{"compound": "Cs3ReO4 (100)", "space_group": "I-42m, no. 121", "system": "thickness t = 6.7 Å", "method": "DFT-r2SCAN", "VBM depth below vacuum [eV]": 2.73}
{"compound": "ferroelectric LN", "space_group": "R3c, no. 161", "system": "Nb-site Ca, 1 of 8 replaced", "method": "DFT-r2SCAN", "a-axis length [Å]": 5.167, "c lattice constant [Å]": 14.14, "average bond length at the dopant site (6 nearest neighbors) [Å]": 2.269, "ΔV_atom/V_atom [%]": 3.262}